Calculated properties

crystal  method  remark  log10(kf/s⁻¹) at 200 °C  log10(kf/s⁻¹) at 300 °C  log10(kf/s⁻¹) at 400 °C  log10 of the backward rate constant in site⁻¹ s⁻¹ at 300 °C and unit coverages  log10 of the reaction probability per gas-surface collision at 300 °C
the reaction C2H2* → CHC* + H* on Si-terminated C54-TiSi2(111)  harmonic transition-state theory on r²SCAN+rVV10//rev-vdW-DF2  the same calculation in rev-vdW-DF2 missed its lab check on barriers  -5.6  -2.3  0.0  2.8  0.0